* near-interface Sn_Ga plus H in an a-HfO2/a-InGa3Zn2O8 stack, 2.6 Å into the amorphous InGa3Zn2O8 from interface 1: hybrid DFT (HSE06) (remark: one site in one model; includes a wider rearrangement of the stack; not checked against measurements) binding energy (positive if bound) relative to interstitial H 4.9 Å into the amorphous InGa3Zn2O8 (Fermi level at the VBM of amorphous InGa3Zn2O8) 0.38 eV, binding energy (positive if bound) relative to interstitial H 4.9 Å into the amorphous InGa3Zn2O8 (Fermi level at the CBM of amorphous InGa3Zn2O8) 0.38 eV